* the aqueous cleavage of the Si-O bond of Si(OH)2F-OH by water, 3 further explicit waters, in pure water, associative path: LC-ωPBE-D3(BJ)/SMD//B3LYP-D4 (remark: this method missed its lab check) reactant-complex free energy at 25 °C, referenced to the free reactants 6.7 kJ/mol, relative Gibbs energy of TS1 (Si-O formation, 25 °C, separated reactants taken as zero) 39.9 kJ/mol, free-energy difference at 25 °C (first intermediate, an adduct, minus separated reactants) 35.9 kJ/mol, Gibbs free energy change from the isolated reactants to the second transition state (involving 2 H transfers) at 25 °C 56.1 kJ/mol, ΔG(IM2) relative to isolated reactants (adduct, T = 25 °C) 45.2 kJ/mol, relative Gibbs energy of intermediate 3 (adduct, 25 °C, separated reactants = 0) 32.5 kJ/mol
* AlP (F-43m) with Mg on 6.25% of the Al sites (1.5×10²¹ cm⁻³), periodic array of neutral dopants, at the undoped r2SCAN lattice, no spin-orbit coupling: TASK on r2SCAN geometries (remark: the same calculation in HSE06 missed its lab check) hole optical effective mass 0.724 m₀, plasma energy E$_{p}$ without background dielectric screening 1.70 eV
* atomic C adsorbed on Al-terminated γ-TiAl(110) precovered with 13.9 N per nm², supercell area of 1.37 nm²: r2SCAN+rVV10//rev-vdW-DF2 (remark: the same calculation in rev-vdW-DF2 missed its lab check on clean surfaces; the surface itself rearranges; the layer rearranges into a higher form than its reference, and a lower one may exist; the layer has a lower arrangement that the search missed; may include a further rebuilding of the surface; the slab's lower magnetic state isn't used) formation energy referenced to gas-phase CH$_{4}$ and H$_{2}$ 0.99 eV, change in adsorption energy relative to the clean surface (positive = weaker binding) -0.35 eV
* β-Si$_{3}$N$_{4}$(0001) surface with 6.0 NH$_{2}$ and 6.0 NH groups per nm², O atom (in Cl2OV; bonded to V) of the adsorbed product of the step N-H* + VOCl3 → N-VOCl2* + HCl, adsorbed at an areal density of 0.67/nm²: r2SCAN on r2SCAN+rVV10 geometries (remark: the product may have lower forms; less sure, as electrons probably drifted into a level that the hole pulls down) final-state Bader charge of O, including the core-hole charge -0.51 e, gain in QTAIM electron population of the adsorbate due to the core hole (exaggerates the charge transfer) 0.48
* orthorhombic HfO$_{2}$ (Pca2$_{1}$), $\mathrm{Mg_{Hf}}$-$\mathrm{Sc_{Hf}}$ associate, lowest-energy configuration for each charge state: r2SCAN (remark: not checked against measurements) min eig(P$_{ij}$), elastic dipole tensor, q = -1, E$_{F}$ − E$_{VBM}$ = 0 (positive for expansion) -5.8 eV, intermediate principal component of the defect elastic dipole in charge state -1, Fermi energy at the valence-band maximum, positive for a defect that expands the host 6.1 eV, largest eigenvalue of the defect force-dipole tensor at charge -1, with the Fermi level at the valence band edge (positive when the defect expands the lattice) 10.3 eV
* decomposition of surface-bound CH$_{3}$OH to surface-bound CH$_{3}$O and H on Ir(211) with 12.8 coadsorbed F atoms per nm², supercell area of 1.09 nm²: optB88-vdW//rev-vdW-DF2 (remark: the same calculation in rev-vdW-DF2 missed its lab check on clean surfaces' barriers; the barrier may be far too high, as the path may not begin at the reactant's lowest pose) transition-state energy relative to the adsorbed reactant 1.90 eV, TS energy shift, covered minus clean surface, gas-referenced 0.56 eV
* the reaction Al(CH3)2F* → Al(CH3)F* + CH3* on Rh(211): r2SCAN+rVV10//rev-vdW-DF2 (remark: the same calculation in rev-vdW-DF2 missed its lab check; the slab's lower magnetic state isn't used) transition-state energy relative to the adsorbed reactant 0.01 eV, E$_{TS}$ relative to the gas-phase reactant -2.77 eV
* a-GaZnO (Ga:Zn = 1:2), Zn atom (bonded to 5 O; 3.85 Å from the defect) at an O vacancy holding one H (charge +1; as H on metal; the missing O was bonded to 1 Ga and 3 Zn; nearest metals Zn at 1.7 Å, Zn at 2.3 Å, Zn at 2.5 Å, Zn at 2.6 Å and Ga at 3.3 Å): r2SCAN (remark: such values missed their lab check; a learned potential made the glass; includes a lasting rearrangement of the glass) ⁶⁷Zn C_Q 22.7 MHz, quadrupolar asymmetry parameter η$_{Q}$ 0.77